Calculated properties

PBEsol run on trigonal lithium potassium sulfate, Zn_Li, 1 in 6 finished: total magnetic moment per cell = 1 μB, maximum atom-resolved spin moment = 0.171 μB
r2SCAN run on (110)-oriented ordered Mg₀.₅Zn₀.₅Sc surface (P4/mmm, #123), 4.7 Å film finished: ⟨dNN⟩ = 2.845 Å, film thickness measured between the outermost atomic centers = 2.664 Å, separation of the closest pair of atoms = 2.794 Å
r2SCAN run on ordered FeGe₀.₅Si₀.₅ (P4/mmm, #123), Al_Si, 1 in 8 finished: substitution energy = -0.46 eV
LDA run on (110)-oriented alpha-CV₂ surface, 7.1 Å film finished: vacuum work function = 3.40 eV
HSE06 run on dihafnium silicide (Hf₂Si), (101̄0)-oriented slab, about 12 Å thick, with Ti for the outermost Hf (remark: doubtful) finished: vacuum work function = 3.81 eV
r2SCAN run on Pb₄Sn₄SeS₅Te₂ (Fmm2, #42) finished: calculated density = 6.535 g/cm³, ⟨dNN⟩ = 2.880 Å, lattice parameter a = 8.528 Å, length of lattice vector b = 12.17 Å, unit-cell parameter c = 17.60 Å, average distance from S to its 6 nearest neighbors = 3.048 Å
vdW-DF-cx run on NbMo₃S₇Se (Pm, #6), Bi_Mo (next to 6 S), 1 in 6 (remark: doubtful: it includes the strain energy of another functional's geometry) finished: substitution energy = 5.31 eV
PBEsol run on auricupride (AuCu₃), Rh_Cu, 8.33% Rh finished: electronic density of states near the Fermi level (within about 0.4 eV) = 0.352 states/eV per atom